CH<sub>3</sub>C(CH<sub>3</sub>)CHC(CH<sub>3</sub>)CH<sub>3</sub>* on Ru(10-11) by rev-vdW-DF2 (remark: this method missed its lab check) → formation energy relative to CH<sub>4</sub>(g) and H<sub>2</sub>(g) 3.72 eV
IGZO (space group P2/m), phosphorus incorporated on the oxygen sublattice (P<sub>O</sub>), with its cations ordered, in its lowest form at each charge by DD-r2SCAN (remark: not checked against measurements) → lowest principal value of the elastic dipole tensor for q = +1, E<sub>F</sub> = E<sub>VBM</sub> (positive = expansive) 8.2 eV, intermediate principal double-force moment of the defect (elastic dipole, positive = expansive), charge +1, Fermi level at the top of the valence band 16.8 eV, P<sub>max</sub>(q = +1, E<sub>F</sub> = E<sub>VBM</sub>), largest eigenvalue of the elastic dipole tensor (positive = expansion) 32.5 eV